crystal; space group; system; functional; remark; result
tetragonal SnO2 (tin oxide); P4_2/mnm, No. 136; rutile-type, (001)[010] shear, all other stress components relaxed; r2SCAN; -; "strain normal to the shear plane at 1.4% shear strain 0.0 %; strain normal to the shear plane at 3.5% shear strain 0.0 %; strain normal to the shear plane at 7% shear strain -0.1 %; strain normal to the shear plane at 10.5% shear strain -0.2 %; strain normal to the shear plane at 14% shear strain -0.3 %; strain normal to the shear plane at 17.5% shear strain -0.6 %"
cubic Ru; Fm-3m, No. 225; under (111)[11-2] shear, all other stress components relaxed; r2SCAN; past the first instability in r2SCAN; "strain normal to the shear plane at 10.5% shear strain 0.4 %; strain normal to the shear plane at 14% shear strain 0.8 %; strain normal to the shear plane at 17.5% shear strain 1.3 %; strain normal to the shear plane at 21% shear strain 1.7 %; strain normal to the shear plane at 24.5% shear strain 2.2 %"
hexagonal WC (tungsten carbide); P-6m2, No. 187; WC structure, (10-10) biaxial tension, equal in-plane strains, zero out-of-plane normal stress; r2SCAN; past the first instability in r2SCAN; "perpendicular strain ε⊥ at an in-plane biaxial strain of 12% -5.3 %; perpendicular strain ε⊥ at an in-plane biaxial strain of 14% -6.2 %; perpendicular strain ε⊥ at an in-plane biaxial strain of 16% -7.0 %; perpendicular strain ε⊥ at an in-plane biaxial strain of 17% -7.5 %; perpendicular strain ε⊥ at an in-plane biaxial strain of 18% -8.5 %"